First-principles data

HSE06 on r2SCAN geometries gives an O vacancy (charge +1; the missing O was bonded to 1 Ga and 2 Zn; nearest metals Ga at 1.8 Å, Zn at 2.0 Å, Zn at 2.2 Å, Zn at 3.0 Å and Ga at 3.6 Å) in low-density amorphous InGaZnO4 (5.24 g/cm³) (remark: not checked against measurements; a learned potential made the glass; this form is never the stable one in HSE06) a standard deviation of the whole ESR pattern from In, Ga and H hyperfine splittings of 55.0 mT, a standard deviation of the whole ESR pattern from In, Ga and H hyperfine splittings (without the nucleus that adds most) of 7.3 mT and a participation ratio of the spin (as a share of a cell of about 170 atoms) of 0.039.

r2SCAN meta-GGA predicts that an O vacancy holding one H (charge 0; as H on metal; the missing O was bonded to 3 Zn; nearest metals Zn at 1.6 Å, Zn at 1.7 Å, Zn at 2.8 Å, Zn at 3.1 Å and In at 3.2 Å) in amorphous In-Zn oxide (In:Zn = 1:2) (remark: not checked against measurements; a learned potential made the glass; this form is never the stable one in HSE06) has a standard deviation of the whole ESR pattern from In, Ga and H hyperfine splittings of 180.8 mT, a standard deviation of the whole ESR pattern from In, Ga and H hyperfine splittings (without the nucleus that adds most) of 5.7 mT and a participation ratio of the spin (as a share of a cell of about 160 atoms) of 0.054.